First-principles data

According to PBEsol+SOC, CsGdS2 in R-3m has a net magnetization of 1.74 μ_B/atom.